DFT results

Calculations on La₂AsTe [C2/m] with LDA yield a calculated band-gap energy of 0.0 eV. Calculations on Zr₂ZnN [Cmcm] with PBEsol yield a calculated band-gap energy of 0.0 eV. Calculations on La₂CN₂O₂ [P3̄m1] with PBEsol yield a calculated band-gap energy of 3.7 eV. Calculations on KRbMg3GeP4 [P2] (+2.4% uniaxial strain along [001], other dimensions held) with HSE06 yield a calculated band-gap energy of 1.7 eV. With PBEsol, we obtain for LiScSe₂ [R3̄m] a calculated band-gap energy of 0.9 eV. With r2SCAN, we obtain for Y₄CuZn [P4/mmm] a calculated band-gap energy of 0.0 eV. With mBEEF, we obtain for ordered SnS₁.₅Se₀.₅ [Imm2] a calculated band-gap energy of 1.2 eV. With HSEsol, we obtain for fluorite cerium(IV) oxide (biaxially strained by -2.4% in the (001) plane) a calculated band-gap energy of 3.7 eV. Measurements on unstrained CeO2 (Fm-3m) find a band gap of 3.15 eV.